Calculations on K₂AuO (space group Pnnm) with r2SCAN meta-GGA yield a formation enthalpy of -0.9 eV atom⁻¹.
With r²SCAN+U, we obtain for PbCoF₆ (space group R3̄) a formation enthalpy of -2.2 eV atom⁻¹.
With r2SCAN meta-GGA, we obtain for BeCN2 (space group Pc) a formation enthalpy of -0.6 eV atom⁻¹.
With r²SCAN+rVV10, we obtain for SrMgSnF₆ (space group Cmc2₁) a formation enthalpy of -3.5 eV atom⁻¹.
Calculations on NaWSbO₆ (space group Pc) with r2SCAN meta-GGA yield a formation enthalpy of -2.0 eV atom⁻¹.
With r2SCAN meta-GGA, we obtain for NH₄MnAs₃S₆ (space group R3) a formation enthalpy of -0.4 eV atom⁻¹.
With r²SCAN+rVV10, we obtain for Rb₂HgCl₄ (space group I4/mmm) a formation enthalpy of -1.7 eV atom⁻¹.
Calculations on Na₃LaI₆ (space group C2) with r²SCAN+rVV10 yield a formation enthalpy of -1.6 eV atom⁻¹.
Calculations on K₂Cr₄O₁₃ (space group C2) (spin-unpolarized) with r2SCAN meta-GGA yield a formation enthalpy of -1.8 eV atom⁻¹.
With r2SCAN meta-GGA, we obtain for Ba₂FeIrO₆ (space group R3̄m) a formation enthalpy of -2.1 eV atom⁻¹.
With r2SCAN meta-GGA, we obtain for Cs₂Ag₂Te₂Cl (space group I4/mmm) a formation enthalpy of -1.0 eV atom⁻¹.
Calculations on Ta3Co2B5 (space group C2/m) with DFT (PBE) yield a formation enthalpy of -0.7 eV atom⁻¹.
With r2SCAN meta-GGA, we obtain for NiPtF6 (space group R-3) a formation enthalpy of -1.8 eV atom⁻¹.
Calculations on Ca₅MgB₂N₆ (space group Pmm2) with r2SCAN meta-GGA yield a formation enthalpy of -1.2 eV atom⁻¹.
Calculations on Li₈Hg₃S₇ (space group C2/m) with r2SCAN meta-GGA yield a formation enthalpy of -1.1 eV atom⁻¹.
Calculations on Li₂CaBeN₂ (space group P2₁) with r2SCAN meta-GGA yield a formation enthalpy of -0.8 eV atom⁻¹.
With r2SCAN meta-GGA, we obtain for KLiSi2 (space group I-42d) a formation enthalpy of -0.1 eV atom⁻¹.
With r²SCAN+rVV10, we obtain for LiCaCo(OH)6 (space group P-31c) a formation enthalpy of -1.6 eV atom⁻¹.
With r2SCAN meta-GGA, we obtain for Ni₂TiRuO₆ (space group R3) a formation enthalpy of -1.8 eV atom⁻¹.
Calculations on GaWCl₆ (space group Pm) with r²SCAN+D4 yield a formation enthalpy of -1.2 eV atom⁻¹.
With DFT (PBE), we obtain for SrBeO₂ (space group I4̄2d) a formation enthalpy of -2.6 eV atom⁻¹.
With r2SCAN meta-GGA, we obtain for NaLi₂N₃ (space group P2/m) a formation enthalpy of -0.3 eV atom⁻¹.
Calculations on Sr₂ThP₂ (space group R3̄m) with r²SCAN+rVV10 yield a formation enthalpy of -1.3 eV atom⁻¹.
With r²SCAN+D4, we obtain for CuBr (space group I4/m) a formation enthalpy of -0.2 eV atom⁻¹. As measured, CuBr (zincblende, F-43m) has a formation enthalpy of -105 kJ/mol (298 K).
With r²SCAN+rVV10, we obtain for antiperovskite Rb3AuO (space group Pm-3m) a formation enthalpy of -0.7 eV atom⁻¹.
With r2SCAN meta-GGA, we obtain for Zr6Ta3Mo2C9 (space group C2/m) a formation enthalpy of -0.7 eV atom⁻¹.
With HSEsol, we obtain for Rb₂TaO₃F (space group I4mm) a formation enthalpy of -2.8 eV atom⁻¹.
With r2SCAN meta-GGA, we obtain for Fe₇Co (space group Im3̄m) a formation enthalpy of -0.1 eV atom⁻¹.
With r2SCAN meta-GGA, we obtain for MnOsSb (space group F4̄3m) a formation enthalpy of 0.0 eV atom⁻¹.
With r²SCAN+U, we obtain for spinel MnRh₂O₄ a formation enthalpy of -1.3 eV atom⁻¹.
With r2SCAN meta-GGA, we obtain for CsAu (space group P2₁3) a formation enthalpy of -0.3 eV atom⁻¹.
With r²SCAN+rVV10, we obtain for Co₃FeSe₈ (space group R3̄) a formation enthalpy of -0.3 eV atom⁻¹.